{"compound": "SrPd2In", "space_group": "R-3m", "method": "MACE-MPA-0 (machine-learned potential)", "volume [Å³ per atom]": 24.6}